crystal & symmetry & system & functional & result \\
\hline
B₂NP & P4̄m2 & +4.5% uniaxial strain along [001], other dimensions held & PET-MAD-S 1.6 (machine-learned potential) & E_strain 26.32 meV per atom; uniaxial stress (tension positive) 20.98 GPa \\
tantalum titanium carbide (TaTiC) & P3m1 & on the lattice of TaVC & WC & mean density of states in a window of roughly ±0.2 eV centred on EF 0.833 states/eV per atom; average electron speed at the Fermi level 3.081 10⁵ m/s \\